Calculated properties

When Na2PO8Br in P3 (on the lattice of Na2PO8Cl) is calculated with DFT-PBEsol (remark: doubtful), the average distance from the Br site to its 4 nearest neighbors is 1.634 Å.